Computed values

Q: What does r2SCAN+rVV10 give for Ba2RuIrGe2 (P-4m2)?
A: The shear modulus G is 23.7 GPa, the modulus of elasticity in tension is 57.6 GPa, the negative ratio of transverse to axial strain is 0.22, the theoretical density is 7.69 g/cm3, the bulk modulus B is 18.4 GPa and the universal anisotropic index is 6.8.

Q: What does r2SCAN shifted to the HSE06 gap give for BaTcF6 (R-3)?
A: The long-wavelength index of refraction is 1.62, the ε_∞ is 2.63, the n(589 nm) is 1.64, the Δn(λ → ∞) is 0.040, the birefringence at 589 nm is 0.041 and the ν_d is 61.

Task: estimate the r²SCAN result for LaPd3As2 (C2/m).
Answer: Bader volume averaged over La sites 21.1 Å³, Bader volume averaged over Pd sites 17.9 Å³ and Bader volume averaged over As sites 18.6 Å³

Q: What does r2SCAN+rVV10 give for KTl5Br6 (C2/m)?
A: The formation enthalpy is -1.10 eV atom⁻¹.

Task: estimate the r2SCAN with spin–orbit coupling result for BiNbO4 (Cmc2_1).
Answer: SOC-induced valence-band spin splitting 2 meV, conduction-electron spin splitting 3 meV and conduction band spin splitting parameter α_c 0.09 eV Å

Q: What does r²SCAN give for Pd5In (C2/m)?
A: The Bader volume averaged over Pd sites is 15.9 Å³ and the Bader volume averaged over In sites is 14.3 Å³.

Q: What does r2SCAN+rVV10 give for TlYGeBr6 (P312)?
A: The ΔE_hull is 29 meV atom⁻¹, the cohesive energy is 3.52 eV atom⁻¹, the theoretical density is 4.50 g/cm3 and the heat of formation with spin-orbit effects included is -1.314 eV atom⁻¹.

Q: What does r2SCAN+rVV10 give for Cs2TaNiSe4 (C2/c)?
A: The electron effective mass m* is 17.00 mₑ.